DFT results

Compound	System	Method	Remark	Result
isolated neutral Y–Y atom pair	lowest-energy state found, with respect to the isolated atoms	scalar-relativistic Hartree-Fock	not checked against measurements	interaction energy (0.3 Å apart) 9509.5 eV; interaction energy (0.35 Å apart) 6345.7 eV; interaction energy (0.4 Å apart) 4459.3 eV; interaction energy (0.45 Å apart) 3264.1 eV; interaction energy (0.5 Å apart) 2332.0 eV; interaction energy (0.6 Å apart) 1271.9 eV
isolated Ga⁰–Rh⁰ atom pair	lowest-energy state found, with respect to the isolated atoms	scalar-relativistic MP2	not checked against measurements	interaction energy (0.8 Å apart) 373.3 eV; interaction energy (0.9 Å apart) 232.2 eV; interaction energy (1 Å apart) 146.0 eV; interaction energy (1.1 Å apart) 91.79 eV; interaction energy (1.2 Å apart) 55.79 eV; interaction energy (1.3 Å apart) 33.26 eV